DFT results

According to HSE06+D3(BJ), Cu substituting for Mn in Ag2MnI4 [P-42m] (1 in 4) (remark: doubtful) has a theoretical widest band gap in the vicinity of the Fermi level of 2.600 eV and a net spin magnetisation per cell of 14 μB.
At the DFT-PBEsol level, a dysprosium substitutional on yttrium in Y₂PTe [P6₃/mmc] (1 in 16) shows a lattice parameter a of 4.054 Å, a c of 14.04 Å, a ⟨d⟩ from the doped site to its 6 NNs of 2.940 Å and a change in cell volume per atom of 0.166 %.
At the DFT (r2SCAN) level, an antimony substitutional on arsenic (next to 1 Al, 1 Ga and 2 In) in InGaAlAs₃ [C2] (1 in 18) shows a lattice parameter a of 5.833 Å, a b of 17.50 Å, a c of 5.854 Å, a ⟨d⟩ from the doped site to its 4 NNs of 2.674 Å and a change in cell volume per atom of 1.346 %.
At the rev-vdW-DF2 level, Pd₃AgCu₂ [P4/mmm] shows a density of states within about 0.4 eV of the Fermi energy of 1.039 states/eV per atom.